Simulation summary

[r²SCAN] In2O3 in the amorphous state, metal with a share of the trapped electrons at an O vacancy (charge 0) (remark: such values missed their lab check, which had only other elements; a learned potential made the glass; most sites may ionize in a larger cell; some sites aren't minima in HSE06; some sites include a lasting rearrangement of the glass): size of the quadrupole coupling C_Q of ¹¹⁵In (mean over 37 sites where that is In) = 206 MHz, size of the quadrupole coupling C_Q of ¹¹⁵In (lowest of 37 sites where that is In) = 69 MHz, size of the quadrupole coupling C_Q of ¹¹⁵In (highest of 37 sites where that is In) = 446 MHz, scatter (1σ) of the size of the quadrupole coupling C_Q of ¹¹⁵In (over 37 sites where that is In) = 77 MHz, size of the quadrupole coupling C_Q of ¹¹⁵In (mean over the 5 sites where it's bonded to 3 O) = 252 MHz, size of the quadrupole coupling C_Q of ¹¹⁵In (mean over the 21 sites where it's bonded to 4 O) = 214 MHz
[r²SCAN] a-InGaO (In:Ga = 1:1), metal with a share of the trapped electrons at an O vacancy holding one H (charge -1; with two electrons trapped on metals) (remark: such values missed their lab check, which had only other elements; a learned potential made the glass; some sites may ionize in a larger cell; some sites aren't minima in HSE06; some sites include a lasting rearrangement of the glass; most sites are probably less stable than at charge +1): size of the quadrupole coupling C_Q of ¹¹⁵In (mean over 36 sites where that is In) = 287 MHz, size of the quadrupole coupling C_Q of ¹¹⁵In (lowest of 36 sites where that is In) = 122 MHz, size of the quadrupole coupling C_Q of ¹¹⁵In (highest of 36 sites where that is In) = 503 MHz, scatter (1σ) of the size of the quadrupole coupling C_Q of ¹¹⁵In (over 36 sites where that is In) = 88 MHz, size of the quadrupole coupling C_Q of ¹¹⁵In (mean over the 3 sites where it's bonded to 2 O) = 419 MHz, size of the quadrupole coupling C_Q of ¹¹⁵In (mean over the 9 sites where it's bonded to 3 O) = 282 MHz
[HSE06 on r2SCAN geometries] amorphous phase of In-Ga-Zn-O with 1:3:2 cation stoichiometry, metal with a share of the trapped electrons at an O vacancy holding one H (charge -1; with two electrons trapped on metals) (remark: such values missed their lab check, which had only other elements; a learned potential made the glass; some sites may ionize in a larger cell; some sites include a lasting rearrangement of the glass; most sites are probably less stable than at charge +1): size of the quadrupole coupling C_Q of ¹¹⁵In (mean over 13 sites where that is In) = 353 MHz, size of the quadrupole coupling C_Q of ¹¹⁵In (lowest of 13 sites where that is In) = 167 MHz, size of the quadrupole coupling C_Q of ¹¹⁵In (highest of 13 sites where that is In) = 547 MHz, scatter (1σ) of the size of the quadrupole coupling C_Q of ¹¹⁵In (over 13 sites where that is In) = 110 MHz, size of the quadrupole coupling C_Q of ¹¹⁵In (mean over the 5 sites where it's bonded to 3 O) = 410 MHz, size of the quadrupole coupling C_Q of ¹¹⁵In (mean over the 8 sites where it's bonded to 4 O) = 317 MHz